Simulation summary

| Formula | Space group | System | Method | Remark | Result |
|---|---|---|---|---|---|
| bilayer of H-MoSTe (Te-Mo-S from the bottom) on WSe2 midway between AbA BaB and AbA CbC stacking | - | stacking notation starts at the bottom, capitals mark anions, common in-plane lattice imposed on the layers | RPA@PBEsol on r2SCAN+rVV10 geometries | not checked against measurements; sensitive to the layer spacing, which this method didn't relax | energy difference ΔE with respect to the AbA BaB stacking order 27.89 meV per unit cell |
| SiIOCH3 surface species on a NbSi2(10-12) slab with silicon termination | - | - | optB88-vdW//rev-vdW-DF2 | the same calculation in rev-vdW-DF2 missed its lab check; the surface itself rearranges; some starts fell apart, so it may be short-lived | E_form relative to CH4, H2O, SiH4, HI and H2 gases -1.38 eV |
| gaseous ZnClI | - | - | ωB97X-D3(BJ) | - | electric dipole moment 0.82 D |
| Al-O cleavage reaction in the wet etch of Al silicate by aqueous HF2⁻ (model cluster Al(OH)2(H2O)-OSi(OH)3) | - | extra explicit waters: 3, etchant: 1 M, path: new group binds to the metal first | r2SCAN-D4/SMD//B3LYP-D4 | this method missed its lab check; in ωB97M-V/SMD it lies below a neighboring minimum, so is no barrier from that side; includes the metal's uptake of water; the metal may hold too few waters; forms with a further bridge, which can be much lower, were left out | relative Gibbs energy of TS4 (Al-O bond breaking, 25 °C, separated reactants set to zero) -54.6 kJ mol⁻¹ |
| rhombohedral indium gallium zinc oxide | R3m | vanadium atom occupying a Zn lattice site, modeled as ordered, charge state q = +3 | HSE06 (partly with r2SCAN force constants) + T-matrix | not checked against measurements; the defect's scattering is probably a little low; a weak resonance can come from the cell's size; the real, disordered material conducts heat much less well | resonant frequency of phonon–defect scattering 2.2 THz |
| alpha-quartz silica | P3221 | F_O-F_O, charge +1, spin 1/2, about C1 symmetry, nucleus: F with 2 Si at 1.68 to 1.86 Å, part of the defect, 4.56 Å from the atom with the most spin | PBEsol on HSE06 geometries | this charge is never the stable one; in a test radical the isotropic part was over 25% off the all-electron value | isotropic ¹⁹F hyperfine coupling constant 25.0 MHz; anisotropic ¹⁹F hyperfine constant b (A∥ = a + 2b) 2.62 MHz |
| clean (111) surface of copper | - | reaction TaCl5 → TaCl4* + Cl* at a full inhibitor layer of aniline (bound by aniline → C6H6N* + ½ H2; 5.4 per nm²), less one molecule per cell,, 1.48 nm² surface unit cell, gas-phase pressure of 10 Pa | transition-state theory on optB88-vdW//r2SCAN+rVV10 | not checked against measurements; from a constrained structure, not a true saddle; the product can fall back, so it assumes a further step that takes 1 s; the top may be a constrained point on the way into the layer; with estimated vibrations | common logarithm of the net per-site reaction rate in s⁻¹ at 250 °C, competition from other reactions ignored -30.0; common logarithm of the net per-site reaction rate in s⁻¹ at 400 °C, competition from other reactions ignored -26.2; common logarithm of the net per-site reaction rate in s⁻¹ at 550 °C, competition from other reactions ignored -23.7 |
| gas-phase dissociative electron attachment e⁻ + Ir(C5Me5) → Ir + C5Me5⁻ | - | - | r2SCAN-D4//ωB97X-D3(BJ) | not checked against measurements; includes a large, rough spin-orbit shift; a ground state's spin is unsure | thermochemical reaction threshold ΔE(0 K) 2.06 eV |
| SiClI2 adsorbed on Sc/Si-terminated ScSi(010) (axes c < a < b) | - | - | rev-vdW-DF2 | this method missed its lab check; the program warned about an electronic state | ΔEf [HCl(g)/SiH4(g)/HI(g)/H2(g) reference] -4.99 eV |
| amorphous In-Ga-Zn-O (In:Ga:Zn = 2:1:2) | - | O atom (bonded to 2 In, 1 Ga and 1 Zn at 1.93 to 2.14 Å), quenched sample no. 1, free of defects | r2SCAN with semicore states | such values missed their lab check; a learned potential made the glass | electric quadrupole coupling constant C_Q of the O-17 nucleus -1.79 MHz |
| elementary step TaNCl3* → TaCl3* + N* over the nitrogen-terminated (10-11) facet of ε-phase TaN | - | - | optB88-vdW//rev-vdW-DF2 | the same calculation in rev-vdW-DF2 missed its lab check; the saddle is mainly another motion than the bond's breaking | intrinsic activation energy of the surface step, from the adsorbed reactant 1.73 eV |
| gaseous Ti(N(CH3)2)Cl3 | - | - | ωB97X-D3(BJ) | - | electric dipole moment 4.41 D |
| (110)-oriented silicon in which every top surface atom carries one F atom | - | etch step (*Si)SiF3 + HF(g) → *SiH + SiF4(g) (HF breaking the last Si-Si back bond; once the site has reacted with 2 F2), computational cell spanning 1.25 nm² in the surface plane | r2SCAN+rVV10 | - | Si-F distance at the transition state (a bond that the reaction forms) 1.90 Å; Si-H distance at the transition state (a bond that the reaction forms) 1.95 Å; scissile F–H bond length in the transition structure 1.06 Å; TS bond distance of the Si–Si bond cleaved in the reaction 2.64 Å; lower bound on the imaginary frequency of the transition state 523 cm⁻¹ |
| amorphous In-Ga-Zn-O (In:Ga:Zn = 1:3:2) | - | Ga atom (bonded to 4 O at 1.81 to 1.93 Å), quenched sample no. 3, free of defects | r2SCAN with semicore states | such values missed their lab check; a learned potential made the glass | nuclear quadrupole coupling constant C_Q of ⁷¹Ga 22.2 MHz |
| gaseous CaF⁺ | - | singlet, cation of: calcium monofluoride | ωB97X-D3(BJ) | - | Ca Hirshfeld charge 1.39 e; F Hirshfeld charge -0.39 e |
| W self-diffusion along the Σ3 (110) twist grain boundary in bcc W | - | - | r²SCAN | this method missed its lab check | VFE of W 3.12 eV; E^f_SIA (W) 8.97 eV |
| MoHBr3(a) → MoBr3(a) + H(a) on the Mo(110) facet | - | - | harmonic transition-state theory on r2SCAN+rVV10//rev-vdW-DF2 | the same calculation in rev-vdW-DF2 missed its lab check on barriers; the path may rise further; only an estimate, as no saddle converged; a reactant or product has no intact minimum; further bonds break past the saddle | log₁₀ of the forward rate constant kf (s⁻¹) at 200 °C 9.4; log₁₀ of the forward rate constant kf (s⁻¹) at 300 °C 9.9; log₁₀ of the forward rate constant kf (s⁻¹) at 400 °C 10.2 |
| amorphous-phase Ga2O3 | - | Ga atom (bonded to 4 O; 3.76 Å from the defect) at an O vacancy (charge 0; the missing O was bonded to 3 Ga; nearest metals Ga at 1.5 Å, Ga at 1.6 Å, Ga at 2.2 Å, Ga at 3.4 Å and Ga at 3.5 Å) | r²SCAN | such values missed their lab check; a learned potential made the glass | nuclear quadrupole coupling constant C_Q of ⁷¹Ga 9.5 MHz; EFG asymmetry parameter η 0.73 |
| beta-silicon nitride | P63/m | P_Si-Va_Si, charge -3, atom: N with 2 Si at 1.61 to 1.62 Å, 1.9 Å from the defect | PBEsol ΔSCF on r2SCAN geometries | such values missed their lab check | N 1s binding energy shift with respect to the corresponding site in the pristine bulk -3.86 eV; N 1s core-level shift with respect to the site-averaged pristine bulk value -3.76 eV |
| gas-phase oxidative addition Ru(acac)2(CO) + HCl → RuH(acac)2Cl(CO) | - | acac: acetylacetonate | ωB97M-V//ωB97X-D3(BJ) | - | Eckart tunneling correction factor for the highest transition state at 100 °C 1; Eckart tunneling correction factor for the highest transition state at 200 °C 1; Eckart tunneling correction factor for the highest transition state at 300 °C 1; Eckart tunneling correction factor for the highest transition state at 400 °C 1 |
| gas-phase DEA reaction SeHCl + e⁻ → SeH + Cl⁻ | - | - | ωB97M-V//ωB97X-D3(BJ) | not checked against measurements | thermochemical reaction threshold ΔE(0 K) -1.09 eV |
| hexagonal ScPtIn | P-62m | r2SCAN-relaxed structure | r²SCAN | - | resistivity–mean free path product for transport along a, constant-λ approximation 21.4 ×10⁻¹⁶ Ω m²; ρλ along the c axis at constant λ 9.50 ×10⁻¹⁶ Ω m²; ratio λ/⟨σ⟩ of mean free path to direction-averaged conductivity (constant λ) 15.1 ×10⁻¹⁶ Ω m² |
| amorphous SiO2 between Ru(0001) electrodes with 1.1 more O per nm² | - | Si atom (bonded to 4 O at 1.62 to 1.67 Å; 5.0 Å into the amorphous SiO2 from the electrode's outer plane) in a stack | r2SCAN ΔSCF | atoms' shifts narrowly missed their lab check; one small model of the interface; the oxide's binding energies are probably too high | Si 2p BE (vs. EF, calibrated to one measured line) 103.46 eV |
| amorphous Al2O3 with 7.2 OH/nm² | - | reaction O-[C3H9Si]* + MoO2Cl2 → O-MoOCl2(O[C3H9Si])* at a full inhibitor layer of chlorotrimethylsilane (bound by SiMe3Cl + H* → SiC3H9* + HCl; 2.7 per nm²), 1.11 nm² surface unit cell, gas-phase pressure of 10 Pa | transition-state theory on optB88-vdW//r2SCAN+rVV10 | not checked against measurements; one patch of a glass that a learned potential made; the product can fall back, so it assumes a further step that takes 1 s; the slab has a lower form; with estimated vibrations | common logarithm of the net per-site reaction rate in s⁻¹ at 250 °C, competition from other reactions ignored -9.5; common logarithm of the net per-site reaction rate in s⁻¹ at 400 °C, competition from other reactions ignored -10.5; common logarithm of the net per-site reaction rate in s⁻¹ at 550 °C, competition from other reactions ignored -11.2 |
| polar orthorhombic (Pca21) ZrO2 with Ge on 6.25% of the cation sites | - | (111) film, -2% epitaxial strain, one Zr30Ge2O64 SQS supercell | LDA | not checked against measurements | average low-frequency dielectric constant at constant strain 26.0; static relative permittivity εr along the film normal at constant strain 28.6; one third of the trace of the optical dielectric tensor 5.45; static dielectric constant along the long a axis at fixed strain 20.1; ε22(0), electronic plus ionic, at fixed strain 26.3; static dielectric constant parallel to the polarization axis c at constant strain 31.7 |
| vacant Si site near the SiO2/Si(001) interface (structural model 3) | - | 3.3 Å deep on the Si side of interface 2, 4 Si bonds at the site | HISS | one site in one model; a nearby site is lower; a lower state of another sort isn't counted; the defect moves or rebonds away from this site; includes a wider rearrangement of the stack; the same calculation in HSE06 missed its lab check | defect effective U parameter centered on charge state -1 -0.52 eV |
| free-standing (110) film of 7 cation layers cut from zinc blende (F-43m) GaN | - | clean slab, indexed to a 4.5 × 4.5 × 4.5 Å bulk cell | r2SCAN+rVV10 | not checked against measurements | cation sublattice layer spacing L1–L2 (L1 at the surface, both faces averaged) 1.341 Å; cation sublattice layer spacing L2–L3 (L1 at the surface, both faces averaged) 1.650 Å; cation sublattice layer spacing L3–L4 (L1 at the surface, both faces averaged) 1.577 Å |
| isolated neutral S–Ni diatomic system | - | classical trajectories on the repulsive branch of the lowest potential curve found, at the stated c.m. energy | scalar-relativistic PBE0 | not checked against measurements | transport cross section at 100 eV 2.85 Å²; transport cross section at 300 eV 1.75 Å²; transport cross section at 1000 eV 0.920 Å²; transport cross section at 3000 eV 0.433 Å² |
| InF3 (01-12) | - | ligand transfer F* + Sn(acac)2 → acac* + SnF(acac), which hands acac to a top In atom (originally bonded to 6 F), simulation cell with a 1.17 nm² cross-section parallel to the surface | rev-vdW-DF2//r2SCAN+rVV10 | not checked against measurements; crowded by its periodic images | E_ads of the reactant prior to reaction (more negative = stronger binding) -1.53 eV |
| amorphous In-Ga-Zn oxide (In:Ga:Zn = 4:2:3) | - | O atom (of a hydroxyl; neighbours In at 2.22 Å (which has 6 O), In at 2.29 Å (6 O), In at 2.36 Å (7 O); H at 0.971 Å; 0.97 Å from the defect) at interstitial H (charge +1; as a hydroxyl; nearest metals In at 2.7 Å, Ga at 2.7 Å, In at 2.8 Å, In at 2.8 Å and Ga at 3.2 Å) | HSE06 on r2SCAN geometries | such values missed their lab check; a learned potential made the glass | electric quadrupole coupling constant C_Q of the O-17 nucleus -6.63 MHz; EFG asymmetry parameter η 0.19 |
| aqueous Si-Si cleavage reaction between HCl and the Si(SiH3)F2-SiH3 cluster model of silicon | - | with 3 extra waters treated explicitly, 1 mol L⁻¹ preassembled etchant, via an associative path other than the lowest path identified | LC-ωPBE-D3(BJ)/SMD//B3LYP-D4 | this method missed its lab check; rough, as a constrained structure stands in for a saddle | Gibbs free energy barrier at 25 °C (largest rise from the reactants or any preceding minimum) 133.4 kJ mol⁻¹ |
| amorphous In-Ga-Zn-O (In:Ga:Zn = 3:1:1) | - | O atom (bonded to 2 In and 1 Zn at 1.96 to 2.22 Å), quenched sample no. 4, free of defects | HSE06 on r2SCAN geometries | such values missed their lab check; a learned potential made the glass | electric quadrupole coupling constant C_Q of the O-17 nucleus 5.11 MHz |